Calculated properties

lithium strontium orthosilicate (space group P3₁21), negative charge carriers (e⁻) | r2SCAN + SOC | S (600 K, doping 1e+18 cm⁻³): -533 μV/K | S (600 K, doping 1e+19 cm⁻³): -336 μV/K | S (600 K, doping 1e+20 cm⁻³): -156 μV/K | S (600 K, doping 1e+21 cm⁻³): -42 μV/K
Cs₃OCl (space group Pnma), negative charge carriers (e⁻) | r2SCAN + SOC | S (900 K, doping 1e+18 cm⁻³): -532 μV/K | S (900 K, doping 1e+19 cm⁻³): -336 μV/K | S (900 K, doping 1e+20 cm⁻³): -165 μV/K | S (900 K, doping 1e+21 cm⁻³): -74 μV/K
Sr₃Pt₂O₆ (space group C2/c), p-type conduction | HSE06 + SOC (remark: The holes are so heavy that they may hop rather than move in bands, which the calculation assumes) | S (900 K, doping 1e+18 cm⁻³): 814 μV/K | S (900 K, doping 1e+19 cm⁻³): 615 μV/K | S (900 K, doping 1e+20 cm⁻³): 417 μV/K | S (900 K, doping 1e+21 cm⁻³): 220 μV/K
PbSn₃Te₄ (space group Pm-3m), inner-shell 4f electrons of Pb atoms, reference: lead, in space group 225 | r²SCAN | BE relative to the VBM: 137.73 eV | binding energy shift ΔEB: 0.83 eV | initial-state shift: 0.42 eV | final-state screening contribution to the chemical shift: 0.41 eV
Ba₃Sr₂CaTe₆ (space group C2/m), p-type conduction | r2SCAN + SOC | largest ratio of power factor to scattering time at 300 K: 5.7 ×10¹⁰ W/(m K² s) | largest ratio of power factor to scattering time at 600 K: 15 ×10¹⁰ W/(m K² s) | largest ratio of power factor to scattering time at 900 K: 25 ×10¹⁰ W/(m K² s)
Ni2SbTe2 (space group P63/mmc) | r2SCAN+rVV10 (remark: without LO-TO splitting) | highest-frequency Γ mode without LO–TO splitting: 225 1/cm
CrN2 (space group P-6m2), at 600 K | r²SCAN | cubic force at classical thermal amplitudes (% of harmonic): 14 | four-phonon percentage of the total scattering rate of heat-carrying phonons: 3 | 100 × κC/(κP + κC): 0.00
K2H2Se (space group C2/c) | r²SCAN (remark: has imaginary modes) | maximum phonon frequency: 4243 1/cm